{"formula": "a-InGaZnO4 model prepared by cooling at 270 K/ps", "case": "O atom (bonded to 1 In, 1 Ga and 1 Zn at 1.85 to 2.07 Å), defect-free, quenched sample 3", "xc": "LAK on r²SCAN geometries", "remark": "such values missed their lab check; a learned potential made the glass", "quadrupole coupling C_Q of ¹⁷O [MHz]": 4.33}